Computed values

Task: estimate the r²SCAN+rVV10 result for an atomically thin sheet of CrAgO3F [C2/m] (number of layers: 2).
Answer: harmonic mean of the directional hole effective masses 2.233 m0

Q: What does r²SCAN give for a neutral Pd-on-Ta antisite in Ta2PdC [R-3m] (28-atom cell)?
A: The average outward displacement of the defect's nearest neighbors is 0.063 Å and the maximum host-atom displacement Δr_max is 0.218 Å.

Q: What does GGA-PBEsol give for a neutral zinc vacancy in Zn2AuY3 [P4/mmm] (supercell size: 24 atoms, reference: pure elements)?
A: The ΔE_f is 1.37 eV.

Task: estimate the HSE result for the (100) surface of GaInPSb [Pmm2] (film 10.5 angstroms in thickness).
Answer: calculated direct gap E_g,dir 1.150 eV

Task: estimate the HSE result for the (110) surface of In2RhIr [Fm-3m] (film 9.1 angstroms in thickness) (remark: doubtful).
Answer: DOS near E_F (about ±0.2 eV) 0.355 states/eV per atom

Task: estimate the r²SCAN+rVV10 result for an arsenic-for-sulfur substitution (next to 1 Sn and 2 Ti) in a sheet of SnTi2Hf2S10 (site fraction 1/30) (remark: doubtful).
Answer: work function Φ 6.33 eV

Q: What does r²SCAN give for a neutral platinum vacancy (11-fold site) in SnAlPt5 [P4/mmm] (supercell size: 28 atoms, reference: pure elements)?
A: The ΔE_f is 1.34 eV.

Q: What does HISS+SOC give for the (001) surface of alpha-ThCl4 (film 12.8 angstroms in thickness)?
A: The ionization potential (IP) is 9.88 eV.

Task: estimate the GGA-PBEsol result for the (11-20) surface of Au4Rb3Cs [R-3m] (film 11.5 angstroms in thickness).
Answer: specific surface energy 0.17 J m-2

Task: estimate the r²SCAN result for the (0001) surface of Co4Fe3Ge2 [P-3m1] (film 14.8 angstroms in thickness).
Answer: DOS near E_F (about ±0.2 eV) 0.304 states/eV per atom, near-E_F spin polarization 23.30 % and maximum local spin moment 3.166 μ_B

Q: What does RS-DDH give for Sb substituting for Se (next to 3 Mg and 1 Zn) in Mg2CdZn2Se5 [Imm2] (5% Sb) (remark: doubtful)?
A: The calculated largest gap near E_F is 1.394 eV.

Task: estimate the r²SCAN result for the (100) surface of CsAgBiCl6 [C2] (3.6 Å film) (remark: doubtful: the average over energy may be far from the value at the Fermi level itself, and can even change the other way).
Answer: DOS near E_F (about ±0.2 eV) 0.626 states/eV per atom